First-principles data

compound & space group & case & method & remark & result \\
\hline
isolated neutral Hf–Re diatomic system & - & lowest electronic state found, classical scattering by the repulsive part of the potential, by centre-of-mass energy & scalar-relativistic LDA & not checked against measurements & transport cross section at 100 eV 4.86 Å²; transport cross section at 300 eV 3.39 Å²; transport cross section at 1000 eV 2.09 Å²; transport cross section at 3000 eV 1.25 Å² \\
surface-bound Ni(CH$_3$N(CH$_3$)CHCH(CH$_3$)O) on NiSi (111), Ni/Si-terminated & - & - & rev-vdW-DF2 & - & shortest Ni–Si bond length between adsorbate and surface 2.20 angstrom; shortest Ni_ads–Ni_surf distance 2.68 angstrom; shortest O–Si bond length between adsorbate and surface 1.68 angstrom; intra-adsorbate C–C bond length 1.53 angstrom; r(C–O) within the adsorbate 1.44 angstrom; r(Ni–C) within the adsorbate 1.95 angstrom \\
zinc-blende GeSi & - & substitutional chromium impurity at the germanium site, in the growth that favours it most, with chemical potentials relative to the elements of -0.79 eV for Cr and 0 eV for Ge & r2SCAN with HSE06 band edges & not checked against measurements & formation energy E$_f$ of the defect with charge 0 for a Fermi level at the top of the valence band 3.06 eV; formation energy E$_f$ of the defect with charge -1 for a Fermi level at the top of the valence band 3.83 eV; formation energy E$_f$ of the defect with charge -2 for a Fermi level at the top of the valence band 5.12 eV; midgap formation energy 3.06 eV \\
FeSi-type RuSi & P213 & Sn on Si's site, with the pure elements as reservoirs & r2SCAN with HSE06 band edges & an unsure finite-size correction; not checked against measurements & midgap formation energy 2.14 eV; thermodynamically stable charge state at E$_F$ = E$_{VBM}$ + E$_g$/2 0.00 e \\
wurtzite-type GaN & - & (0001) film at -2% biaxial strain & r2SCAN+rVV10 & this method missed its lab check & ordinary component of the high-frequency dielectric tensor, E ⊥ c 5.23; electronic dielectric constant along [0001] 5.56 \\
the reaction MoO2(C2H5)I* + H* → MoO2I* + C2H6* on Mo(110) & - & - & harmonic transition-state theory on rev-vdW-DF2 & this method missed its lab check on barriers; only an estimate, as no saddle converged & log10 of the forward rate constant in site⁻¹ s⁻¹ at 200 °C and unit coverages 3.7; log10 of the forward rate constant in site⁻¹ s⁻¹ at 300 °C and unit coverages 5.8; log10 of the forward rate constant in site⁻¹ s⁻¹ at 400 °C and unit coverages 7.3 \\
breaking of the Si-O bond in a cluster model of SiO$_2$, Si(OH)$_3$-OSi(OH)$_3$, on reaction with F⁻ in the aqueous phase & - & 1 further explicit water, etchant at 1 mol/L, associative path & ωB97M-V/C-PCM//B3LYP-D4 & this method missed its lab check; the change with temperature is unreliable; with so few waters the separated reactants lie too high, so the etchant seems too reactive & lg(k/s⁻¹) per bond from Eyring theory at 80 °C and c(etchant) = 1 mol/L 5.5 \\
isolated slab with 2 metal-atom layers built from bulk non-polar Pbcn HfO$_2$ in the (010) orientation & - & indexed on a 4.9 × 5.7 × 5.2 Å cell, bare & r2SCAN+rVV10 & not checked against measurements & CN_eff (cation layer 1 from the surface, two-face average) 4.6 \\
*AlH(CH$_3$)$_2$Br + *TiBr$_3$ → *Al(CH$_3$)$_2$Br + *TiHBr$_3$ on Al-terminated Al$_3$Ti(110) & - & - & optB88-vdW//rev-vdW-DF2 & this method puts whole depositions too far uphill; the program warned about an electronic state; an adsorbate has partly split & ΔE$_r$ (each adsorbed species calculated separately) -0.25 eV \\
WPt$_2$ & Immm & r2SCAN structure, axes a < b < c & HSE06 + Boltzmann transport with a constant mean free path & not checked against measurements & orbital contribution to the transverse MR ratio (3-axis avg., B·λ = 100 T·nm) 0.63 %; orbital contribution to the transverse MR ratio (3-axis avg., B·λ = 1000 T·nm) 23 %; three-axis-averaged longitudinal orbital magnetoresistance at Bλ = 100 T·nm 0.41 %; three-axis-averaged longitudinal orbital magnetoresistance at Bλ = 1000 T·nm 14 % \\
the third transition state in the aqueous oxidation of the Si-Si bond of Si(SiH3)(OH)2-SiH3 (a cluster model of silicon) by H2O2 & - & 3 further explicit waters, etchant at 1 mol/L, multistep oxidation; at this point: Si-O forms, Si-Si breaks, O-O breaks and 3 H transfers & ωB97M-V/SMD//B3LYP-D4 & - & Wiberg bond index of the Si–Si bond to the leaving group 0.67; IAO atomic charge at the Si centre 1.21 e; charge of the departing Si atom in the intrinsic atomic orbital basis 0.29 e \\
gaseous Rh(PF3)3⁻ & - & anion of: tris(trifluorophosphine)rhodium & ωB97M-V//ωB97X-D3(BJ) & - & lowest-energy spin multiplicity 1 \\
low-cristobalite SiO$_2$(101) carrying 4.9 single (Q³) SiOH groups per 100 Å² & - & reaction O-AlBr2* + H → O-AlBr* + HBr (ligand's removal by a hydrogen atom; following O-H* + AlBr3 → O-AlBr2* + HBr; the grafted Al is bonded to one O and one OH of the surface), 1.63 nm² cell & r2SCAN+rVV10 & so low a frequency is only rough & transition-state ν$_{imag}$ (lower bound) 43 1/cm \\
MgNi$_3$B$_2$ & P6$_4$22 & r2SCAN structure & r²SCAN & - & ⟨v$_F$⟩ 2.72 ×10⁵ m/s \\
interstitial oxygen in amorphous indium gallium zinc oxide (In:Ga:Zn = 1:1:2) & - & at a site where it rests at charge 0 as a peroxide ion, with O bonded to Zn at 1.96 Å, In at 2.16 Å, and O bonded to Zn at 2.00 Å, Zn at 2.25 Å & HISS & a learned potential made the glass; not checked against measurements, and a related check on crystals missed; one site in one model & E$_c$ − ε(0/−2) 1.25 eV; ε(0/−2) − E$_v$ 2.22 eV \\
diamond (carbon) & - & arsenic in an interstitial position, charge +2, 1 unpaired electron & PBEsol (partly with r2SCAN force constants) + T-matrix & not checked against measurements; leaves out scattering by the defect's spin or reorientation; from a small supercell, whose images affect the defect strongly & resonant frequency of phonon–defect scattering 6.2 THz \\
diamond cubic Si & Fd-3m & interstitial As, net spin 0 μB at charge +1 and 1 μB at charge 0 & HISS & such values missed their lab check & E(q = +1, R$_{eq}$ of q = 0) − E(q = +1, R$_{eq}$ of q = +1) 0.29 eV; E(q = 0, R$_{eq}$ of q = +1) − E(q = 0, R$_{eq}$ of q = 0) 0.44 eV \\
second transition state in the aqueous oxidation of the Si-H bond of Si(OSiH3)2(SiH3)-H (a cluster model of silicon's native oxide) by HO2⁻ & - & 3 further explicit waters, etchant at 1 mol/L, multistep oxidation; at this point: H-O forms, Si-H breaks, O-O breaks and H transfer & B3LYP-D4/C-PCM & - & silicon–hydrogen separation along the bond to the leaving group 1.629 angstrom; abs(ν$_{imag}$) 620 1/cm \\
electron-attachment-induced fragmentation of vapor-phase Nb(O)H into NbH⁻ and neutral O & - & - & ωB97M-V//ωB97X-D3(BJ) & not checked against measurements; a ground state's spin is unsure & thermodynamic threshold (T = 0 K) 6.77 eV \\
V_O in a-Ga-Zn-O (Ga:Zn = 1:1) & - & 162-atom sample no. 1 & r2SCAN + transition-state theory & a learned potential made the glass; not checked against measurements & log₁₀(D / cm² s⁻¹) at 100 °C for E$_F$ = E$_{CBM}$, including trapping at q = 0 -24.5; log₁₀(D / cm² s⁻¹) at 200 °C for E$_F$ = E$_{CBM}$, including trapping at q = 0 -19.4; log₁₀(D / cm² s⁻¹) at 300 °C for E$_F$ = E$_{CBM}$, including trapping at q = 0 -16.0; log₁₀(D / cm² s⁻¹) at 400 °C for E$_F$ = E$_{CBM}$, including trapping at q = 0 -13.7 \\
zinc-blende gallium phosphide & F$\bar{4}$3m & substitutional vanadium impurity at the gallium site, neutral, 2 unpaired electrons, 1e20 defects/cm³ & r2SCAN + T-matrix and Boltzmann transport & this method missed its lab check; leaves out scattering by the defect's spin or reorientation & κ$_{ph}$ at T = 200 K 96.9 W m-1 K-1; κ$_{ph}$ at T = 400 K 50.9 W m-1 K-1; κ$_{ph}$ at T = 600 K 34.0 W m-1 K-1 \\
an adatom of Si on free-standing monolayer 2H-WSe2 & - & - & HSE06 & the carrier is lower when delocalised; such values missed their lab check & ε(0/−1) − E$_v$ 2.36 eV; E$_c$ − ε(0/−1) -0.29 eV; CTL (0/-1) w.r.t. vacuum -3.11 eV \\
isolated neutral Kr–Zr diatomic system & - & lowest electronic state found & scalar-relativistic r2SCAN & - & energy difference ΔE between the second-lowest and lowest electronic configurations found at a separation of 1.6 Å 0.19 eV; energy difference ΔE between the second-lowest and lowest electronic configurations found at a separation of 1.8 Å 0.12 eV; energy difference ΔE between the second-lowest and lowest electronic configurations found at a separation of 2 Å 0.14 eV; energy difference ΔE between the second-lowest and lowest electronic configurations found at a separation of 2.2 Å 0.07 eV; energy difference ΔE between the second-lowest and lowest electronic configurations found at a separation of 2.4 Å 0.22 eV; energy difference ΔE between the second-lowest and lowest electronic configurations found at a separation of 2.6 Å 0.24 eV \\
Ti replacing one Rh atom at a depth of 0.5 Å in Si-terminated RhSi(011) (MnP structure) & - & axes b < a < c & BEEF-vdW on rescaled rev-vdW-DF2 geometries & the same calculation in rev-vdW-DF2 missed its lab check on pure metals & substitution energy of Ti for Rh relative to bulk Ti and bulk Rh 1.05 eV; segregation energy relative to the equivalent site 3.3 Å below the surface (negative if this site is favored) 0.21 eV \\
aluminum (Al) & Fm$\bar{3}$m & suspended (111)-oriented film, 2.3 nm in thickness,, 10 atomic layers & r²SCAN & this method missed its lab check on elements' work functions & work function Φ 4.05 eV \\
4H-SiC & P63mc & interstitial C next to interstitial H, 4H polytype, charge 0, spin 1/2, about Cs symmetry, nucleus: C with 4 Si at 1.85 to 1.91 Å, 2.75 Å from the atom with the most spin, mean of 2 alike & r2SCAN on HSE06 geometries & - & Voronoi atomic spin population ρ 0.030 electrons \\
substitutional N on the O site in amorphous In-Ga-O (In:Ga = 1:1) & - & - & HSE06 & a learned potential made the glass; not checked against measurements, and a related check on crystals missed & σ[ε(+1/-1)], site-to-site 0.36 eV; standard deviation over sites of the (+1/-1) transition level above the valence band maximum 0.37 eV \\
tantalum disilicide (TaSi$_2$) & P6$_2$22 & zinc diffusion via vacancies, on Si's site, paired with a vacancy of Si, rich limits set by the pure elements or spontaneous vacancies, ignoring other compounds & PBEsol on r2SCAN geometries & the same calculation in r2SCAN missed its lab check; diffusion in real samples may be far faster & activation energy of diffusion with equilibrium vacancies, Ta-rich 2.31 eV; activation energy of diffusion with equilibrium vacancies, Si-rich 3.18 eV \\
interstitial O in a stack of orthorhombic Hf0.5Zr0.5O2 between W(001) electrodes with 6.0 more O per nm² & - & in the electrode's outer plane at interface 2, 7.5×10¹³ per cm² & LAK & one site in one model; includes a wider rearrangement of the stack; only its sign was checked against measurements & change in the barrier to electrons at the gate electrode (positive when the effective work function goes up) -0.07 eV \\
cyclo[C(CH$_2$CH$_3$)CH$_2$CH$_2$CHCH]* on Si-terminated CoSi$_2$(111) & - & - & RPBE//rev-vdW-DF2 & the same calculation in rev-vdW-DF2 missed its lab check & ΔE$_{form}$ (ref. CH$_4$(g) and H$_2$(g)) 7.41 eV \\
molybdenum disilicide (MoSi$_2$) & I4/mmm & freestanding [110]-oriented nanowire, 0.47 nm in diameter,, 6 atoms per repeat, as Mo2Si4, 300 K, current along the wire & PBEsol on rescaled r2SCAN geometries & not checked against measurements; partly reconstructed from the ideal cut; functionals differ widely on its moments; its moments gain little, and may vanish with more k-points; very sensitive to the Fermi level & ballistic Landauer conductance 1.31 G₀; ballistic conductance per unit area 0.575 ×10¹⁵ S/m²; ballistic conductance per unit area relative to bulk 4.73; electrical conductivity normalized to the bulk value for the same constant relaxation time 3.22 \\
Si-N cleavage reaction in the SiN_x wet etch by aqueous HF (model cluster Si(OH)₃-NHSi(OH)₃) & - & 3 further explicit waters, etchant at 1 mol/L, associative path & PBE0-D3(BJ)/SMD//B3LYP-D4 & this method missed its lab check; ωB97M-V's Si-N barriers are far below those from measured etch rates & effective activation Gibbs energy at 25 °C (maximum rise above the lowest preceding minimum, reactants included) 44.9 kJ mol⁻¹; lg(k/s⁻¹) per bond from Eyring theory at 25 °C and c(etchant) = 1 mol/L 4.9 \\